First-principles data

Crystal	Symmetry	System	Method	Remark	Result
rutile TiO2	P42/mnm	vacancy of Ti, charge -3, spin 1/2, about C1 symmetry, nucleus: Ti with 6 O at 1.87 to 2.03 Å, 1.99 Å from the atom with the most spin	r2SCAN on HSE06 geometries	this charge is never the stable one	⁴⁷Ti QCC 19.6 MHz; site spin magnetisation (Voronoi-cell integration) -0.033 electrons
monoclinic hafnia	No. 14	Ti(i), charge -1, spin 1/2, about C1 symmetry, nucleus: Ti with 6 O at 2.05 to 2.64 Å and 3 Hf at 2.51 to 2.79 Å, part of the defect and with the most spin	hybrid DFT (HSE06)	not checked against measurements	⁴⁷Ti QCC 60.1 MHz; asymmetry parameter of the electric-field-gradient (EFG) tensor 0.66